First-principles data

When TaI5* → TaI4* + I* over Si-terminated TaSi2(10-12) in the presence of 3.9 N(CH3)2 per nm² (1.53 nm² of surface per periodic cell) is calculated with rev-vdW-DF2 (remark: the surface itself rearranges), the Ta-I separation at the saddle point for the dissociating bond is 3.15 angstrom, the magnitude of the imaginary vibrational wavenumber at the saddle point, slab kept rigid is 43 1/cm, the net Bader charge of the adsorbate at the transition state is -0.51 e and the change in forward activation energy on including zero-point energy is -0.01 eV.
When a Ga atom (neighbours O at 1.85, 1.85, 1.87 and 1.87 Å; nearest metal Ga at 3.07 Å; 2.13 Å from the defect) at an O vacancy (charge +2; the missing O was bonded to 3 Ga; nearest metals Ga at 1.6 Å, Ga at 2.0 Å, Ga at 2.1 Å, In at 2.9 Å and Ga at 3.6 Å) in amorphous In-Ga-O with In:Ga = 1:5 is calculated with r²SCAN ΔSCF (remark: not checked against measurements; a learned potential made the glass; without the cell's charged background, about 0.2 eV higher per unit of positive charge), the gallium 2p core-level binding energy minus its mean value in the film without defects is 0.88 eV.
When polar orthorhombic Hf0.5Zr0.5O2 (space group 29) with cation-site Be at 3.12% and compensating O vacancies on 1.56% of the O sublattice (biaxially strained (+2%) (111) film, single Zr16Hf15BeO63 SQS, coherent polarization reversal by exchange of the polar and nonpolar spacer layers) is calculated with r²SCAN+rVV10, the mean anion displacement relative to the cations is 0.450 angstrom and the effective anion charge averaged over the switching path is -2.02 e.
We ran r²SCAN+rVV10//rev-vdW-DF2 on scission of surface-bound SiH(CH3)3 into surface-bound SiH(CH3)2 and CH3 on Pt(111) (remark: not checked against measurements) and found that its reaction energy with each species adsorbed separately is -1.19 eV.
When an N vacancy (charge +1; 1.3 Å into the GaN from the interface at the Ga face (0001) of GaN; nearest its centre are O at 0.1 Å, Ga at 2.0 Å and Ga at 2.0 Å) in a stack of SiO2 on polar GaN surfaces is calculated with PBEsol on HSE06 geometries (remark: atoms' shifts narrowly missed their lab check; one small model of the interface; atoms move off their sites), the O 1s ΔBE due to the defect (initial state, single atom, r = 0.1 Å from the defect centre) is 2.87 eV, the mean initial-state Ga 2p core-electron binding energy shift (ΔCEBE) induced by the defect on 2 atoms lying 2.0 Å from its centre, the lower in value of 2 classes at that radius is 0.64 eV, the defect-induced Ga 2p BE shift without final-state effects (one atom 2.0 Å from the defect center, higher signed value of the 2 site types there) is 0.72 eV, the Ga 2p ΔBE due to the defect (initial state, single atom, r = 2.3 Å from the defect centre) is 1.20 eV, the O 1s ΔBE due to the defect (initial state, single atom, r = 3.0 Å from the defect centre) is 0.71 eV and the mean initial-state N 1s core-electron binding energy shift (ΔCEBE) induced by the defect on 2 atoms lying 3.1 Å from its centre is 0.45 eV.
We ran rev-vdW-DF2 on CH3CH2CH2CH3(ads) on CoSi2(110) with Co/Si termination and found that its zero-point energy change on adsorption (ΔZPE) is -0.01 eV, its net Bader charge of the adsorbate is -0.01 e, its ΔΦ upon adsorption (1 adsorbate per 1.21 nm²) is -0.33 eV and its highest harmonic wavenumber of the adsorbate is 3004 1/cm.
When the band of the Si-H stretch of SiH bonded to three Si (one mode per cell) at the reacting site after the step Ge2H6(g) → Ge2H5* + H* (at neighbouring atoms of two dimers in one row (bare Si and bare Ge)) on bare Si(001)-2×1 (cell covering 2.4 square nanometres) is calculated with rev-vdW-DF2 (remark: not checked against measurements; the product may have lower forms), the IIR per cell (E ⊥ surface) is 11 km/mol.
We ran r²SCAN+rVV10 with HSE06 band edges on vanadium (V, which isn't a vacancy) on Cd's site in wurtzite CdS (P63mc) (remark: a charge may not be stable; this method missed its lab check) and found that its q_max (stable charge states) is 2 e.
When the band of the Ir-F stretch of F bonded to Ir (one mode per cell) at the reacting site before the step F* + H* → HF (earlier: HF dissociates at a bond to H) on pristine Ir(111) slab (cell covering 1.0 square nanometres) is calculated with rev-vdW-DF2 (remark: not checked against measurements), the IIR per cell (E ⊥ surface) is 18 km/mol.
We ran DFT-PBEsol on a single Cu adatom at a close-packed step of Pd(100) and found that its distance to the nearest Pd atom at the step's foot is 2.47 angstrom, its Bader charge at the foot of the step is 0.22 e and its magnitude of the Hirshfeld spin moment at the step's foot is 0.00 μB.
We ran RPBE on diffusion of the interstitial C along the coincidence interface of Al-terminated θ-CuAl2(001) with O-terminated α-quartz SiO2(0001) (matched at 3:5 surface cells, rotated by 15°, SiO2 strained by 3.5% and -0.4%) (remark: the same calculation in r2SCAN missed its lab check; an idealized interface; some host atoms leave their sites in the lowest form) and found that its [010] migration barrier is 1.66 eV, its [-100] migration barrier is 1.66 eV, its migration barrier along the easiest direction, referenced to bulk is 0.89 eV and its migration barrier in the easiest direction minus the bulk's, plus the segregation energy is -0.18 eV.
When the reaction Ru(acac)2(CO)2* → Ru(acac)2(CO)* + CO* on Ru(0001) precovered with 15.7 Zn per nm² (1.59 nm² cell, acac: acetylacetonate) is calculated with optB88-vdW//rev-vdW-DF2 (remark: the same calculation in rev-vdW-DF2 missed its lab check on clean surfaces' barriers; it binds differently on the clean surface), the ETS(covered) − ETS(clean), both relative to the gas phase is 3.74 eV.